Compound  Symmetry  Theory  Shear modulus μ [GPa]  Young modulus [GPa]
Sc5GaTe4  I4/m  r2SCAN+rVV10  41  102
TaNbTc2  Fm-3m  r²SCAN  129  333
Y5HfRh6  Immm  r²SCAN  33  92
Fe3Al3Si2  P-1  r²SCAN  94  233
Fe4Ni  R-3m  r²SCAN  83  216
YNiSn  Pnma  r²SCAN  48  124
ThRhGa  P-62m  r²SCAN  41  111
FeIn3Ti2O10  P21  r2SCAN+U  92  238